Calculated properties

Within PET-MAD-S 1.6 (machine-learned potential), rhombohedral Ni3ZnO7 [No. 148] (remark: without LO-TO splitting) is found to have a maximum zone-center phonon frequency (no LO-TO splitting) of 692 1/cm.
Within PET-OMAD-S+D3(BJ) (machine-learned potential), Ga6Se5S [P3m1] (remark: without LO-TO splitting) is found to have a maximum zone-center phonon frequency (no LO-TO splitting) of 327 1/cm.
Within SevenNet-l3i5 (machine-learned potential), orthorhombic Sc3RhCu2Ge3 [No. 38] (remark: without LO-TO splitting) is found to have a maximum zone-center phonon frequency (no LO-TO splitting) of 248 1/cm.
Within PET-OMAD-S (machine-learned potential), orthorhombic LiAgIn2Sn2Se8 [No. 44] (remark: without LO-TO splitting) is found to have a maximum zone-center phonon frequency (no LO-TO splitting) of 346 1/cm.
Nb2TaMo6 [C2/m] was studied in SevenNet-l3i5 (machine-learned potential) (remark: without LO-TO splitting), where its maximum zone-center phonon frequency (no LO-TO splitting) equals 237 1/cm.
Hf7P3 [P63mc] was studied in PET-OMat-S (machine-learned potential) (remark: without LO-TO splitting), where its maximum zone-center phonon frequency (no LO-TO splitting) equals 370 1/cm.
rhombohedral Hf5Al2N3 [No. 166] was studied in PBEsol (remark: without LO-TO splitting), where its maximum zone-center phonon frequency (no LO-TO splitting) equals 551 1/cm.
tetragonal LuCdSn2 [No. 129] was studied in PET-OMAD-S (machine-learned potential) (remark: without LO-TO splitting), where its maximum zone-center phonon frequency (no LO-TO splitting) equals 144 1/cm.
Hg2Zn5O7 [I-4m2] was studied in r²SCAN (remark: without LO-TO splitting), where its maximum zone-center phonon frequency (no LO-TO splitting) equals 529 1/cm.
Within PET-OMat-S (machine-learned potential), tetragonal Hf8Co [No. 139] (remark: without LO-TO splitting) is found to have a maximum zone-center phonon frequency (no LO-TO splitting) of 145 1/cm.
orthorhombic ordered Ge0.5Si3.5C [No. 44] was studied in PET-OMat-S (machine-learned potential) (remark: without LO-TO splitting), where its maximum zone-center phonon frequency (no LO-TO splitting) equals 698 1/cm.
tetragonal Zr6In2N [No. 123] was studied in PET-OMat-S (machine-learned potential) (remark: without LO-TO splitting), where its maximum zone-center phonon frequency (no LO-TO splitting) equals 503 1/cm.
Within PET-OMat-S (machine-learned potential), trigonal MgHg5S2Te4 [No. 156] (remark: without LO-TO splitting) is found to have a maximum zone-center phonon frequency (no LO-TO splitting) of 260 1/cm.
Ag2YAsO4 [P2/m] was studied in MACE-MPA-0 (machine-learned potential) (remark: without LO-TO splitting), where its maximum zone-center phonon frequency (no LO-TO splitting) equals 459 1/cm.
Within MACE-MPA-0+D3(BJ) (machine-learned potential), Ta4Ir5Bi5 [I-4] (remark: without LO-TO splitting) is found to have a maximum zone-center phonon frequency (no LO-TO splitting) of 133 1/cm.
orthorhombic C5H5Br2N [No. 29] (pressure: 4.5 GPa) was studied in PET-MAD-S 1.6+D3(BJ) (machine-learned potential) (remark: without LO-TO splitting), where its maximum zone-center phonon frequency (no LO-TO splitting) equals 3271 1/cm.
LaAu2Li2 [I4/mmm] was studied in PBEsol (remark: without LO-TO splitting), where its maximum zone-center phonon frequency (no LO-TO splitting) equals 376 1/cm.
Within HSE06, rorisite (CaFCl) (-1.2% (001) biaxial strain) (remark: without LO-TO splitting) is found to have a maximum zone-center phonon frequency (no LO-TO splitting) of 348 1/cm.
Within rVV10, monoclinic C14H20AuF12N2O2 [No. 13] (remark: without LO-TO splitting) is found to have a maximum zone-center phonon frequency (no LO-TO splitting) of 3365 1/cm.
Within MACE-MPA-0 (machine-learned potential), tetragonal BiGaO2S [No. 99] (remark: without LO-TO splitting) is found to have a maximum zone-center phonon frequency (no LO-TO splitting) of 489 1/cm.
Zr2TiAg3 [P4/mmm] was studied in PBEsol (remark: without LO-TO splitting), where its maximum zone-center phonon frequency (no LO-TO splitting) equals 211 1/cm.
Within r²SCAN, cubic TaMn4Au [No. 216] (remark: doubtful; without LO-TO splitting) is found to have a maximum zone-center phonon frequency (no LO-TO splitting) of 417 1/cm.
Within PET-OMat-S+D3(BJ) (machine-learned potential), orthorhombic ZrSnTe4 [No. 36] (remark: without LO-TO splitting) is found to have a maximum zone-center phonon frequency (no LO-TO splitting) of 218 1/cm.
Within PET-OMat-S (machine-learned potential), NbCr3C4 [Fmm2] (remark: without LO-TO splitting) is found to have a maximum zone-center phonon frequency (no LO-TO splitting) of 760 1/cm.